Mn2BiSb [P-3m1] | r2SCAN+rVV10 | density 8.18 g/cm^3 | decomposition energy ΔE_d (compound minus competing phases) 5 meV atom⁻¹ | cohesive energy 3.21 eV/atom | total density of states (TDOS) at E_F 0.40 per eV per atom
AsPS4 [Cc, monoclinic] | r²SCAN | enthalpy of formation -0.2 eV/atom
GdY2As2 [R-3m, rhombohedral] | r²SCAN | density 5.71 g/cm^3 | decomposition energy ΔE_d (compound minus competing phases) 94 meV atom⁻¹ | cohesive energy 4.96 eV/atom | total density of states (TDOS) at E_F 0.50 per eV per atom
FeAs [P4/nmm, tetragonal] | r²SCAN | enthalpy of formation 0.1 eV/atom; vs expt.: FeAs (westerveldite, Pnma): formation enthalpy = -43.51 kJ/mol, or -0.2255 eV/atom (298.15 K)
GdRh2SiB [I4mm] | r²SCAN | enthalpy of formation -0.9 eV/atom
CsSrBr3 [Cmcm, orthorhombic] | optB86b-vdW | total magnetic moment per atom 0.0 μB per atom
La2PdPtGe6 [P4mm, tetragonal] | isotropic Eliashberg theory in PBEsol | isotropic Eliashberg T_c 0.0 K
ScTiFe2 [Fm-3m, cubic] | r²SCAN | density 5.58 g/cm^3 | decomposition energy ΔE_d (compound minus competing phases) 169 meV atom⁻¹ | cohesive energy 4.52 eV/atom | total density of states (TDOS) at E_F 1.24 per eV per atom